- RuOF3(a) → RuF3(a) + O(a) on the Ru(0001) facet: harmonic transition-state theory on rev-vdW-DF2 (remark: this method missed its lab check on barriers) log10 kf(200 °C) in s⁻¹ 9.1, log10 kf(300 °C) in s⁻¹ 9.8, log10 kf(400 °C) in s⁻¹ 10.3, common logarithm of the rate constant of the back reaction in s⁻¹ per site, at 300 °C and unit coverages 2.7
- reaction MoH2(EtCp)2* → MoH2(cyclo[C(CHCH3)CHCHCHCH])(EtCp)* + H* on Mo(110): harmonic transition-state theory on optB88-vdW//rev-vdW-DF2 (remark: the same calculation in rev-vdW-DF2 missed its lab check on barriers; it probably has a faster way to split) log10 kf(200 °C) in s⁻¹ 10.2, log10 kf(300 °C) in s⁻¹ 10.7, log10 kf(400 °C) in s⁻¹ 11.0, common logarithm of the rate constant of the back reaction in s⁻¹ per site, at 300 °C and unit coverages 4.3, log₁₀ of the surface reaction probability per collision from the gas phase at 300 °C 0.0